{"compound": "SnGe5N8", "space_group": "R-3m", "system": "+2% uniaxial strain along [1-100]", "method": "GGA-PBE", "hole effective mass mh* harmonically averaged over directions [m_e]": 0.831, "E_strain [meV/atom]": 4.476, "σ_uniaxial (tensile > 0) [GPa]": 6.723}
{"compound": "SnGeSi2O8", "space_group": "Cmm2", "system": "-3% biaxial strain in the (001) plane", "method": "optB86b-vdW", "hole effective mass mh* harmonically averaged over directions [m_e]": 1.312}
{"compound": "B4SbAs2P", "space_group": "#111", "method": "DFT-LDA", "hole effective mass mh* harmonically averaged over directions [m_e]": 0.254}
{"compound": "YScInN3", "space_group": "I4mm", "system": "+2% biaxial strain in the (100) plane, other dimensions held", "method": "GLLB-SC", "hole effective mass mh* harmonically averaged over directions [m_e]": 0.446}
{"compound": "GaP", "space_group": "R-3m", "method": "GGA-PBE", "hole effective mass mh* harmonically averaged over directions [m_e]": 0.234, "expt.": "GaP (F-43m): hole mass 0.6 m_e (weighted average)"}
{"compound": "HfSc2O5", "space_group": "#36", "method": "GGA-PBEsol", "remark": "doubtful", "hole effective mass mh* harmonically averaged over directions [m_e]": 1.181}
{"compound": "Al3GaInN5", "space_group": "#160", "system": "+1% biaxial strain in the (0001) plane", "method": "GGA-PBE", "hole effective mass mh* harmonically averaged over directions [m_e]": 0.678, "E_strain [meV/atom]": 2.714, "⟨σ∥⟩ (tension positive) [GPa]": 3.741}
{"compound": "ZnSn3O4", "space_group": "Pmm2", "method": "GGA-PBEsol", "hole effective mass mh* harmonically averaged over directions [m_e]": 0.564}
{"compound": "ordered In0.5Sc0.5N", "space_group": "#156", "method": "LAK", "remark": "doubtful", "hole effective mass mh* harmonically averaged over directions [m_e]": 1.323}
{"compound": "Te2PbO6", "space_group": "P21/c", "method": "GGA-PBE", "hole effective mass mh* harmonically averaged over directions [m_e]": 2.067}
{"compound": "Sn2GeSiO8", "space_group": "Pmmm", "system": "-1% biaxial strain in the (100) plane", "method": "GGA-PBE", "hole effective mass mh* harmonically averaged over directions [m_e]": 1.623, "E_strain [meV/atom]": 2.262, "⟨σ∥⟩ (tension positive) [GPa]": -3.082}
{"compound": "ordered Cd0.25Mg0.75S", "space_group": "#38", "method": "PW91", "hole effective mass mh* harmonically averaged over directions [m_e]": 0.804}
{"compound": "alpha-GaPO4", "space_group": "P3121", "system": "+1% biaxial strain in the (0001) plane", "method": "GGA-PBE", "remark": "doubtful", "hole effective mass mh* harmonically averaged over directions [m_e]": 5.947}
{"compound": "BiAgSbCl", "space_group": "#160", "system": "at 1 GPa", "method": "PBE+D3(BJ)", "remark": "doubtful", "hole effective mass mh* harmonically averaged over directions [m_e]": 0.198}
{"compound": "CdSiCS", "space_group": "#156", "system": "-1% uniaxial strain along [0001]", "method": "GGA-PBEsol", "hole effective mass mh* harmonically averaged over directions [m_e]": 0.475, "E_strain [meV/atom]": 1.539, "σ_uniaxial (tensile > 0) [GPa]": -3.062}
{"compound": "SnZn2GeO6", "space_group": "#146", "method": "vdW-DF-cx", "remark": "doubtful", "hole effective mass mh* harmonically averaged over directions [m_e]": 2.523}